r2SCAN meta-GGA gives TaNbC (P3m1) a phonon-limited resistivity at 300 K along the best direction in r2SCAN of 16.43 μΩ cm, a ratio of the highest to the lowest resistivity by direction in r2SCAN of 1.23, a phonon-limited resistivity at 77 K by Ziman's formula in r2SCAN of 2.13 μΩ cm, a rise of the phonon-limited resistivity with temperature at 300 K in r2SCAN of 0.416 % per K, a Drude lifetime of the electrons at 300 K of 23.2 fs and a plasma energy in r2SCAN of 3.35 eV.
r2SCAN meta-GGA gives BaIrSn3 (I4mm) a phonon-limited resistivity at 300 K along the best direction in r2SCAN of 20.61 μΩ cm, a ratio of the highest to the lowest resistivity by direction in r2SCAN of 1.54, a phonon-limited resistivity at 77 K by Ziman's formula in r2SCAN of 5.38 μΩ cm, a rise of the phonon-limited resistivity with temperature at 300 K in r2SCAN of 0.35 % per K, a Drude lifetime of the electrons at 300 K in r2SCAN of 14.5 fs and a plasma energy in r2SCAN of 3.55 eV.
r2SCAN meta-GGA gives BaPtN (P42/mmc, #131) a phonon-limited resistivity at 300 K along the best direction in r2SCAN of 4.22 μΩ cm, a ratio of the highest to the lowest resistivity by direction in r2SCAN of 42.45, a phonon-limited resistivity at 77 K by Ziman's formula in r2SCAN of 0.95 μΩ cm, a rise of the phonon-limited resistivity with temperature at 300 K in r2SCAN of 0.43 % per K, a Drude lifetime of the electrons at 300 K of 42.4 fs and a plasma energy in r2SCAN of 4.29 eV.
r2SCAN meta-GGA predicts that AcPd3 (R-3m, #166) has a phonon-limited resistivity at 300 K along the best direction in r2SCAN of 39.89 μΩ cm, a ratio of the highest to the lowest resistivity by direction in r2SCAN of 1.71, a phonon-limited resistivity at 77 K by Ziman's formula in r2SCAN of 10.22 μΩ cm, a rise of the phonon-limited resistivity with temperature at 300 K in r2SCAN of 0.341 % per K, a Drude lifetime of the electrons at 300 K of 14.2 fs and a plasma energy in r2SCAN of 2.73 eV.
r2SCAN meta-GGA gives Li3Pd2 (R-3m) a phonon-limited resistivity at 300 K along the best direction in r2SCAN of 2.49 μΩ cm, a ratio of the highest to the lowest resistivity by direction in r2SCAN of 6.64, a phonon-limited resistivity at 77 K by Ziman's formula in r2SCAN of 0.46 μΩ cm, a rise of the phonon-limited resistivity with temperature at 300 K in r2SCAN of 0.391 % per K, a Drude lifetime of the electrons at 300 K in r2SCAN of 38.2 fs and a plasma energy in r2SCAN of 6.07 eV.
r2SCAN meta-GGA predicts that LiSr2PdH6 (P4/mmm, #123) has a phonon-limited resistivity at 300 K along the best direction in r2SCAN of 44.06 μΩ cm, a ratio of the highest to the lowest resistivity by direction in r2SCAN of 2.35, a phonon-limited resistivity at 77 K by Ziman's formula in r2SCAN of 4.99 μΩ cm, a rise of the phonon-limited resistivity with temperature at 300 K of 0.556 % per K, a Drude lifetime of the electrons at 300 K in r2SCAN of 8.8 fs and a plasma energy in r2SCAN of 3.20 eV.
r2SCAN meta-GGA gives inverse perovskite La3InN a phonon-limited resistivity at 300 K along the best direction in r2SCAN of 40.21 μΩ cm, a ratio of the highest to the lowest resistivity by direction in r2SCAN of 1, a phonon-limited resistivity at 77 K by Ziman's formula in r2SCAN of 6.86 μΩ cm, a rise of the phonon-limited resistivity with temperature at 300 K in r2SCAN of 0.365 % per K, a Drude lifetime of the electrons at 300 K in r2SCAN of 12.8 fs and a plasma energy in r2SCAN of 3.08 eV.
r2SCAN meta-GGA predicts that Pd3InH (Pm-3m, #221) has a phonon-limited resistivity at 300 K along the best direction in r2SCAN of 14.35 μΩ cm, a ratio of the highest to the lowest resistivity by direction in r2SCAN of 1, a phonon-limited resistivity at 77 K by Ziman's formula in r2SCAN of 2.10 μΩ cm, a rise of the phonon-limited resistivity with temperature at 300 K in r2SCAN of 0.416 % per K, a Drude lifetime of the electrons at 300 K in r2SCAN of 33.6 fs and a plasma energy in r2SCAN of 3.18 eV.
r2SCAN meta-GGA predicts that Ca2Pd2Zn (Immm) has a phonon-limited resistivity at 300 K along the best direction in r2SCAN of 6.34 μΩ cm, a ratio of the highest to the lowest resistivity by direction in r2SCAN of 1.92, a phonon-limited resistivity at 77 K by Ziman's formula in r2SCAN of 1.69 μΩ cm, a rise of the phonon-limited resistivity with temperature at 300 K in r2SCAN of 0.351 % per K, a Drude lifetime of the electrons at 300 K in r2SCAN of 19.7 fs and a plasma energy in r2SCAN of 5.22 eV.
r2SCAN meta-GGA gives BaCu6P2 (P4/mmm, #123) a phonon-limited resistivity at 300 K along the best direction in r2SCAN of 16.21 μΩ cm.
r2SCAN meta-GGA gives CaNiCu4 (P-6m2) a phonon-limited resistivity at 300 K along the best direction in r2SCAN of 6.89 μΩ cm, a ratio of the highest to the lowest resistivity by direction in r2SCAN of 1.07, a phonon-limited resistivity at 77 K by Ziman's formula in r2SCAN of 1.13 μΩ cm, a rise of the phonon-limited resistivity with temperature at 300 K in r2SCAN of 0.362 % per K, a Drude lifetime of the electrons at 300 K in r2SCAN of 28.0 fs and a plasma energy in r2SCAN of 4.92 eV.
r2SCAN meta-GGA gives YRh3C (Pm-3m, #221) a phonon-limited resistivity at 300 K along the best direction in r2SCAN of 25.03 μΩ cm, a ratio of the highest to the lowest resistivity by direction in r2SCAN of 1, a phonon-limited resistivity at 77 K by Ziman's formula in r2SCAN of 4.05 μΩ cm, a rise of the phonon-limited resistivity with temperature at 300 K in r2SCAN of 0.38 % per K, a Drude lifetime of the electrons at 300 K in r2SCAN of 50.9 fs and a plasma energy in r2SCAN of 1.96 eV.
r2SCAN meta-GGA predicts that CeOsPN (P4/nmm, #129) has a phonon-limited resistivity at 300 K along the best direction in r2SCAN of 19.01 μΩ cm.